Computed values

According to SevenNet-l3i5 (machine-learned potential), tin gallium fluoride (SnGaF5) (space group Immm, no. 71) has a ΔHf of -2.49 eV/atom. According to N12, magnesium actinium oxide (MgAc2O4) (space group I4/mmm, no. 139) has a C13 of 96.83 GPa, a C33 of 246.8 GPa, a C44 of 80.76 GPa, a ν (Hill average) of 0.261, a polycrystalline P-wave velocity of 5.264 km/s and a S-wave velocity of the polycrystalline material of 2.995 km/s. At the DFT-r2SCAN level, strontium tin silicide (Sr4Sn3Si) (space group Pmm2, no. 25) (on the lattice of Sr4Ga3Si) shows an average distance from each atom to its closest neighbor of 3.047 Å and a mean distance between the tin site and the 2 closest atoms of 2.825 Å. According to DFT-HSE06, Sr2Ca4SeTe5 (space group C2/m) (-1% uniaxial strain along [010]) has a calculated bandgap of 2.38 eV. According to AM05, intermetallic CrFeIr2 (space group Pmmm, no. 47) (remark: doubtful: it relaxed to a cell whose proportions differ from the given one's by over 8%) has a magnetization M of 0.49 μ_B/atom. According to revM06, LaSnTe3 (space group P-31m) has a calculated direct band gap of 2.436 eV. At the LAK level, RbRuS2 (space group C2/c) (remark: doubtful: it includes the strain energy of another functional's geometry) shows a ΔHf of -0.88 eV/atom. According to DFT-HSE06, magnesium lead chloride (Mg2PbCl6) (space group P-31m, no. 162) (-1.5% biaxial strain in the (0001) plane) has a volume of 25.1 Å³/atom. At the DFT-PBEsol level, cerium iron germanide (Ce2FeGe4) (space group Amm2, no. 38) (+2% uniaxial strain along [100]) shows a maximum first-shell Fe–neighbour separation r_max of 2.343 Å and an average lateral strain of -0.451 %. At the PET-OMat-S (machine-learned potential) level, cesium rubidium palladium silicide (CsRbPdSi2) (space group P3m1, no. 156) shows a volume of 43.8 Å³/atom. At the HSE12s level, AuAg2Sn4 (space group C2/m) (+3% biaxial strain in the (001) plane) shows a calculated bandgap of 0.00 eV. According to SOGGA, PdNSe2F6 (space group Cmmm, no. 65) has a calculated bandgap of 0.00 eV. At the optPBE-vdW level, barium lanthanum oxide (BaLa2O2) (space group I4/mmm, no. 139) (+2% biaxial strain in the (110) plane) shows a volume of 35.4 Å³/atom. According to DFT-HSE06, LiGe2P3 (space group Cc, no. 9) has a me* of 0.24 m0. According to DFT-PBEsol, Co2N (space group Pnnm) has a ΔHf of -0.06 eV/atom. At the MACE-MPA-0 (machine-learned potential) level, Be3Mg3SeTe5 (space group P3m1, no. 156) shows a volume of 27.3 Å³/atom. At the DFT-HSE06 level, Bi2TeO6 (space group Cmce) shows a calculated direct band gap of 2.815 eV and a median photon energy hν for optical transitions of 8.289 eV. At the Stillinger-Weber (force field) level, Hg4Se3Te (space group R3m) shows a volume of 29.5 Å³/atom. According to DFT-r2SCAN, Ag4TeS5 (space group I4/m) has a unit cell dimension a of 8.570 Å, a c of 5.285 Å, a volumetric mass density of 6.154 g/cm3, an average distance from each atom to its closest neighbor of 2.618 Å, a smallest first-neighbour distance of silver of 2.614 Å and a maximum first-shell Ag–neighbour separation r_max of 2.834 Å. According to DFT-HSE06, neptunium disilicide (space group C2/c, no. 15) (+4.5% biaxial strain in the (001) plane) has a calculated bandgap of 0.00 eV. At the HSE06+BSE level, Rb3TeO3F3 (space group R3) shows an Eb (lowest direct exciton) of 2.725 eV and an EX (lowest bright state) of 2.854 eV. According to DFT-PBEsol, hafnium niobium germanide (Hf2NbGe2) (space group P4/mbm, no. 127) has a wavenumber of the lowest-lying optical phonon at the Brillouin zone centre (negative if imaginary) of 82.18 cm-1. According to EAM (force field), intermetallic MgTiAg4 (space group Cmmm, no. 65) (+1.5% uniaxial strain along [100], other dimensions held) has an energy relative to the unstrained structure of 2.024 meV per atom and a σ (uniaxial, tension positive) of 2.318 GPa. At the DFT-PBEsol level, potassium silver copper telluride (K2AgCuTe2) (space group P-6m2, no. 187) shows a me* of 0.07 m0. According to SevenNet-l3i5 (machine-learned potential), manganese cobalt silicide (Mn2CoSi) (space group I4/mmm, no. 139) has a K0 of 169 GPa. According to DFT-PBEsol, intermetallic Ti3Pt4Bi4 (space group I-42m, no. 121) (+1% biaxial strain in the (100) plane) has a calculated direct band gap of 0.805 eV. According to DFT-HSE06, Fe4As3PSe4 (space group P-1, no. 2) (P-1 order with 40% unlike pairs) has a relative energy vs. the P1 ordering with 50% heteroatomic pairs of -0.678 meV per atom. According to DFT-r2SCAN, orthorhombic perovskite bismuth indate (space group Pna2_1, no. 33) (-0.8% uniaxial strain along [010]) has a maximum first-shell O–neighbour separation r_max of 2.528 Å and an average lateral strain of 0.261 %. According to TASK, As4SiS8 (space group F-43m, no. 216) (at 4.5 GPa) has a me* of 0.43 m0. According to MS2, Ba2SrIn3Si3H3 (space group R3) has a calculated bandgap of 0.67 eV. At the r2SCAN-L level, strontium iridium indium oxide (Sr2IrInO6) (space group C2/m, no. 12) (+1.5% biaxial strain in the (001) plane) shows a magnetization M of 0.20 μ_B/atom. According to MACE-MPA-0 (machine-learned potential), Co5Si (space group P-3m1) has a wavenumber of the lowest-lying optical phonon at the Brillouin zone centre (negative if imaginary) of 64.92 cm-1.